First-principles data

formula & symmetry & method & result \\
\hline
TlPuSn2I8 & P2/m, No. 10 & r2SCAN+U & average QTAIM charge of Tl 0.60 e; average QTAIM charge of Pu 1.79 e; average QTAIM charge of Sn 1.02 e; average QTAIM charge of I -0.55 e \\
Sc3CSeF & P21/m, No. 11 & DFT (r2SCAN) & average QTAIM charge of Sc 1.52 e; average QTAIM charge of C -2.26 e; average QTAIM charge of Se -1.46 e; average QTAIM charge of F -0.84 e \\